Computed values

According to HSE06 ΔSCF on r²SCAN geometries, the C_{O}–Al_{Zr} complex in monoclinic zirconia (charge +3, on the O site with 3 Zr at 2.05 to 2.16 Å, atom: C with 2 O at 1.27 to 1.32 Å and 1 Al at 1.94 Å, part of the defect) (remark: such values missed their lab check) has a C 1s XPS chemical shift vs. interstitial C (q = +4) of -3.51 eV.
According to ωB97M-V without VV10//ωB97X-D3(BJ), gaseous CoCp(chd) (name: (1,3-cyclohexadiene)(cyclopentadienyl)cobalt) (remark: not checked against measurements) has an average static electronic dipole polarizability of 21.1 Å³.
At the optB86b-vdW on r²SCAN geometries level, vacancy-mediated gold diffusion in Ta2AlC (space group P6_3/mmc) (replacing aluminum, with an aluminum-site vacancy as its partner) (remark: the same calculation in r2SCAN missed its lab check; diffusion in real samples may be far faster) shows a Q with thermal equilibrium vacancies (relative to bulk Al) of 3.63 eV.
According to RPBE, a 5-atom Zn cluster on Mo(110) (lowest form found, unreacted with the surface) (remark: the same calculation in r2SCAN+rVV10 missed its lab check) has an average adatom–adatom binding energy per atom of the cluster, isolated-adatom reference (positive = attractive) of 0.12 eV, an energy required to detach a single atom from the cluster onto the bare surface as an isolated adatom of 0.19 eV, an E_form per atom (vs. bulk metal) of -0.51 eV, an average energy per atom needed to remove all atoms of the cluster from the surface to vacuum as free atoms of 1.26 eV and a reaction energy for dissociation into adsorbed fragments of 3 and 2 atoms of 0.27 eV.
According to LAK on r²SCAN geometries, an O atom (neighbours In at 2.08 Å (which has 5 O), In at 2.16 Å (6 O), In at 2.20 Å (4 O), In at 2.24 Å (5 O); 2.52 Å from the defect) at interstitial H (charge -1; as H on metal; nearest metals In at 1.9 Å, In at 2.0 Å, In at 2.9 Å, In at 3.3 Å and In at 3.4 Å) in In2O3 (amorphous) (remark: such values missed their lab check; a learned potential made the glass; the structure isn't a minimum in HSE06; usually not the lowest form at this charge) has a nuclear quadrupole coupling constant C_Q of ¹⁷O of 1.42 MHz and an electric field gradient asymmetry parameter of 0.65.
According to r²SCAN+rVV10 on rescaled r²SCAN geometries, interstitial Cl in MoP (space group P-6m2) (most stable site, Cl next to 3 Mo and 6 P, Cl taken from Cl2 gas) (remark: not checked against measurements) has an energy of solution ΔE_sol (ZPE not included) of 6.29 eV and a solution energy including r2SCAN zero-point energy of 6.35 eV.
According to LAK with a full core hole on r²SCAN geometries, an O atom (neighbours Ga at 1.84 Å (which has 4 O), Ga at 1.86 Å (4 O), Zn at 2.02 Å (4 O)) in gallium zinc oxide (amorphous, 1 Ga per 1 Zn) (melt-quench model no. 2, without defects, 1 eV smearing, energy calibration from the experimental ZnO peak position) (remark: not checked against measurements; a learned potential made the glass) has an O K-edge XANES peak height (absolute cross section, peak 1 of 3) of 1.10 Mb, a peak absorption cross section at the oxygen K edge (2nd peak out of 3) of 1.03 Mb and an O K-edge XAS peak height (absolute cross section, 3rd of 3 peaks) of 0.35 Mb.
At the binary-encounter-Bethe (BEB) theory on G0W0 levels//ωB97X-D3(BJ) level, gaseous CaH2 (name: calcium dihydride) (remark: not checked against measurements) shows a 10 eV total electron ionisation (EI) cross-section of 0.770 Å², a 12 eV total electron ionisation (EI) cross-section of 1.97 Å², a 15 eV total electron ionisation (EI) cross-section of 3.37 Å², a 20 eV total electron ionisation (EI) cross-section of 4.82 Å², a 30 eV total electron ionisation (EI) cross-section of 5.92 Å² and a 50 eV total electron ionisation (EI) cross-section of 5.98 Å².
At the HSE06 hybrid DFT level, Sn on Hf's site next to W on Hf's site in monoclinic HfO2 (space group P21/c) (charge +1, spin 1/2, about C1 symmetry, nucleus: O with 1 W at 1.93 Å and 2 Hf at 2.17 Å, 1.93 Å from the atom with the most spin) (remark: the sign means little, as η is near 1) shows a ¹⁷O quadrupolar coupling constant CQ of 2.52 MHz and an asymmetry parameter η of 0.98.
At the r²SCAN ΔSCF on r²SCAN+rVV10 geometries level, a surface Ga atom (bonded to 5 O; 1.7 Å below the adsorbate-free surface's top heavy atom) beside reacted AlMe3 (split into C2H6Al (on Ga and O) and CH3 (on Ga)) on clean β-Ga2O3(010) surface (surface coverage 0.73 nm⁻²) (remark: its lab check passed, but had no case like this; the surface is metastable, as it has a lower form; its calibration, in a metal, may not carry over; other products may be lower) shows a Ga 2p3/2 binding energy (referenced to the vacuum level of the adsorbate-free surface, calibrated to one measured line) of 1123.56 eV.
At the r²SCAN on r²SCAN+rVV10 geometries level, a Cl atom (bonded to Hf, and to 2 La of the surface) of intact adsorbed HfCl4 on hydroxylated (0001) surface of hexagonal La2O3 with 10.0 OH groups per nm² (surface coverage 0.83 nm⁻²) (remark: one of several forms of this termination; the surface is metastable, as it has a lower form; a bond of the surface opens) shows a net Bader charge of the chlorine atom in the ground state of -0.74 e.
According to r²SCAN with a full core hole, an O atom (neighbours Ga at 1.85 Å (which has 5 O), Ga at 1.94 Å (5 O), In at 2.14 Å (6 O)) in indium gallium oxide (amorphous, 1 In per 2 Ga) (melt-quench model no. 3, without defects, 1 eV smearing, energy calibration from the experimental ZnO peak position) (remark: such values missed their lab check; a learned potential made the glass) has an oxygen K-edge photoabsorption onset (defined by σ reaching 0.25 Mb) of 532.01 eV, an O K-edge XAS intensity-weighted average energy (IWAE, 528–548 eV) of 538.89 eV, an O K-edge XAS peak position (1st of 3 peaks) of 533.6 eV, an O K-edge absorption peak energy (2nd of 3 peaks) of 539.5 eV and a position of the 3rd of 3 oxygen K-edge X-ray absorption peaks of 543.6 eV.
According to PBEsol on HSE06 geometries, the H_{i}–Si_{Ge} complex in Ge (germanium) (at the measured lattice, charge 0, spin 1/2, about C3v symmetry, nucleus: Ge with 4 Ge at 2.44 to 2.45 Å, 5.91 Å from the atom with the most spin, mean of 3 alike) (remark: this charge is never the stable one; probably depends on the cell's size; the isotropic part lacks core polarization) has a ⁷³Ge isotropic HF parameter a of -15.1 MHz and a ⁷³Ge axial hyperfine parameter b (defined by A∥ = a + 2b) of -0.18 MHz.
At the r2SCAN meta-GGA level, a Ga atom (bonded to 4 O; 3.09 Å from the defect) at interstitial H (charge +1; as a hydroxyl; nearest metals Ga at 2.3 Å, Zn at 2.5 Å, Zn at 2.5 Å, Ga at 2.9 Å and Ga at 3.1 Å) in gallium zinc oxide (amorphous, 2 Ga per 1 Zn) (remark: such values missed their lab check; a learned potential made the glass) shows a ⁷¹Ga C_Q of 18.7 MHz and an electric field gradient asymmetry parameter of 0.36.
According to LAK on r²SCAN geometries, heavily O-doped AlN (P6₃mc) at a doping level of 6.7×10²⁰ cm⁻³ (1.39% of N replaced) (periodically repeated neutral dopants, lattice constants fixed at the undoped r2SCAN values, no SOC) (remark: the same calculation in HSE06 missed its lab check) has a calculated change in the gap between the host-like VBM and CBM on doping of -0.169 eV.
According to r²SCAN on r²SCAN+rVV10 geometries, the reaction Si-Si + CH3OH → Si-OCH3 + H-Si of one molecule with one Si-Si bond in non-crystalline SiC hydrogenated to 42 at.% H (cell formula Si40C44H60) (at a 2.4 Å bond chosen for low transition-state and product energies, attacked Si: 3 C + 1 Si, leaving Si: 3 C + 1 Si at 96°, 101° and 118° to the bond) (remark: barely checked against measurements; the glass is a bond-switching model; probably about 0.2 eV too low, to judge by coupled cluster on molecules) has an E(TS) − E(free molecule) − E(empty glass) of 1.58 eV and a ΔE‡ relative to the molecule's lowest minimum beside the bond of 1.69 eV.
At the G0W0@ωB97X-D3(BJ)//ωB97X-D3(BJ) level, gaseous AlMe2(OPh) (name: dimethyl(phenoxo)aluminium) (remark: not checked against measurements) shows a binding energy of occupied level 14, counted from the highest, with levels of like energy grouped of 15.4 eV, a binding energy of occupied level 15, counted from the highest, with levels of like energy grouped of 16.3 eV, a binding energy of occupied level 16, counted from the highest, with levels of like energy grouped of 17.4 eV, a binding energy of occupied level 17, counted from the highest, with levels of like energy grouped of 19.3 eV, a binding energy of occupied level 18, counted from the highest, with levels of like energy grouped of 19.7 eV and a binding energy of occupied level 19, counted from the highest, with levels of like energy grouped of 22.1 eV.
According to r²SCAN + one-dimensional multiphonon theory with HSE06 coupling, the point defect Ag_{Hf} in HfZrO4 (HZO) (space group Pc) (spin magnetic moments of 1 and 0 μB in charge states -2 and -3, respectively) (remark: such values missed their lab check badly, and real capture can be far faster) has an electron capture cross section by direct multiphonon emission at room temperature for the defect in charge state -2 of 5.1e-23 cm².
According to PBEsol ΔSCF on r²SCAN+rVV10 geometries, an O atom (in C4H11O2Si; bonded to C and Si; accepting an H bond from O) of the adsorbed product of the step O-Si(nPr)(OMe)2* + H2O → O-Si(nPr)(OH)(OMe)* + MeOH (earlier: Si(nPr)(OMe)3 binds at O-H and loses OMe as MeOH) on (101)-oriented α-cristobalite SiO2 with a single-silanol surface concentration of 4.9 × 10¹⁴ cm⁻² (surface coverage 0.61 nm⁻²) (remark: not checked against measurements; the product may have lower forms) has a core-level O 1s binding-energy shift (relative to O bonded to C and Si in gaseous Si(nPr)(OMe)3) of 0.28 eV.
According to r²SCAN ΔSCF on HSE06 geometries, an O atom (bonded to 1 Ga at 1.83 Å, 1 Al at 1.86 Å and 1 In at 2.24 Å; 1.8 Å from the defect's centre; 0.4 Å into the amorphous Al2O3 from the interface) at a Ga dangling bond (backed by two As and one O) (charge +1; 0.8 Å into the In0.5Ga0.5As from the interface) in a stack of Al2O3 film on a cation-terminated (001) In0.5Ga0.5As substrate (remark: atoms' shifts narrowly missed their lab check; one small model of the interface; the alloy is an ordered stand-in) has an O 1s chemical shift from the average binding energy in the bulk-like region of the amorphous Al2O3 in the absence of the defect of -0.21 eV.
At the r2SCAN meta-GGA level, an added Ni atom in a-La2Hf2O7 (Fermi level in the centre of the gap) (remark: not checked against measurements; a learned potential made the glass) shows an equilibrium charge state of 1 e.
According to HSE06 hybrid DFT, Zn_Si near the a-SiO2/a-InGaZnO4 interface (2.1 Å into the amorphous SiO2 from interface 2, at a site bonded to 4 O, Fermi level at the VBM of amorphous InGaZnO4, against hcp Zn and Si) (remark: one site in one model; includes a wider rearrangement of the stack; not converged with the cell's size; a hybrid's energy for a metal is a doubtful reference; not checked against measurements) has a formation energy for a defect charge of +1 of 7.98 eV, a formation energy for a defect charge of 0 of 7.18 eV, a formation energy for a defect charge of -1 of 9.08 eV and a formation energy for a defect charge of -2 of 10.92 eV.
At the r²SCAN+rVV10//rev-vdW-DF2 level, W(s) formation from W(CH3)6(g) and 6 H2O2(g) with 6 CO2(g) and 15 H2(g) as by-products (remark: this method missed its lab check, putting depositions too far uphill) shows an electronic reaction energy ΔEr of -15.33 eV, a reaction free energy at 200 °C with each gas at 1 bar of -25.61 eV, a reaction free energy at 300 °C with each gas at 1 bar of -27.21 eV and a reaction free energy at 400 °C with each gas at 1 bar of -28.82 eV.
At the PBE0-D3(BJ)//ωB97X-D3(BJ) level, the exchange reaction NbCl5(g) + In(CH3)3(g) → Nb(CH3)Cl4(g) + In(CH3)2Cl(g) (remark: not checked against measurements) shows a molar reaction enthalpy ΔrH at T = 298 K of -43.1 kJ mol⁻¹.
According to LAK on r²SCAN geometries, an In atom (bonded to 4 O; 3.95 Å from the defect) at an O vacancy holding two H (charge 0; as two H on metals; the missing O was bonded to 3 In; nearest metals In at 1.9 Å, In at 2.1 Å, In at 2.3 Å, In at 3.1 Å and Ga at 3.4 Å) in amorphous indium gallium zinc oxide with an atomic ratio of In:Ga:Zn = 2:1:1 (remark: such values missed their lab check, which had only other elements; a learned potential made the glass) has a C_Q(¹¹⁵In) of 131 MHz.
At the HSE06 at r²SCAN's lattice level, the O_{i}–Be_{Si} complex in 4H-silicon carbide (4H polytype, charge 0, Cs symmetry, local vibrational mode: the 2nd highest of 2) (remark: may lie within the host's longitudinal optical band) shows a harmonic vibrational frequency (96-site supercell, single k-point) of 1014 1/cm.
According to r2SCAN meta-GGA, an O atom (bonded to 2 In and 2 Zn at 1.98 to 2.39 Å) in indium zinc oxide (amorphous, 1 In per 1 Zn) (melt-quench model no. 6, without defects) (remark: such values missed their lab check; a learned potential made the glass) has a nuclear quadrupole coupling constant C_Q of ¹⁷O of -1.91 MHz and an electric field gradient asymmetry parameter of 0.08.
At the DFT-LDA level, Hf0.5Zr0.5O2:Gd (12.5 cat%) in the monoclinic P21/c phase with compensating V_O on 3.12% of sites (Hf14Zr14Gd4O62 SQS supercell, one configuration, matched to the polar phase's (001) plane at +2% biaxial strain, own lowest-energy orientation) (remark: not checked against measurements) shows a total energy relative to the ferroelectric orthorhombic (Pca2_1) film of -43.6 meV per formula unit.
At the RPBE//rev-vdW-DF2 level, AlH2Cp adsorbed on Al-terminated NiAl(100) (remark: the same calculation in rev-vdW-DF2 missed its lab check on binding energies; an adsorbate's ring lies on the surface, and has nearly left its metal) shows a harmonic Gibbs free energy of adsorption at 10 Pa and 200 °C of -0.58 eV, a harmonic Gibbs free energy of adsorption at 10 Pa and 300 °C of -0.25 eV and a harmonic Gibbs free energy of adsorption at 10 Pa and 400 °C of 0.07 eV.
At the DD-RSH-CAM level, the point defect Pd_{La} in rhombohedral lanthanum aluminate (remark: less sure for a partly filled d or f shell; r2SCAN misplaces the host's 4f levels; the host's gap may be too wide) shows a (+/0) level relative to the valence band maximum of 1.34 eV, a (+/0) level's depth below the conduction band minimum of 5.08 eV, a (0/−) level relative to the valence band maximum of 2.14 eV, a (0/−) level's depth below the conduction band minimum of 4.28 eV, a (−/2−) level relative to the valence band maximum of 3.10 eV and a (−/2−) level's depth below the conduction band minimum of 3.32 eV.
According to HSE06 hybrid DFT, O-site N with added H close to the a-Al2O3/a-InGaZnO4 interface (at a depth of 6.5 Å in amorphous InGaZnO4 from interface 1) (remark: one site in one model; includes a wider rearrangement of the stack; an unsure charge correction; its depth differs with its charge; the passivant doesn't stay bonded at the defect; not checked against measurements) has an E_reaction (passivation, H2 reservoir) at EF = E_midgap of amorphous InGaZnO4, negative for exothermic of -1.25 eV.
At the r²SCAN+rVV10 level, the reaction Ga(OiPr)* + Cl* + iPrOH(g) → Ga(OiPr)2* + HCl(g) at a top Ga atom (originally bonded to 3 N and 2 Cl) on GaN(0001) with 75 % Cl coverage relative to top-layer Ga (1.05 nm² surface cell) (remark: not checked against measurements; a state may be metastable; the polar slab has an unscreened field) shows a reaction energy for uptake of the ligand of 0.78 eV.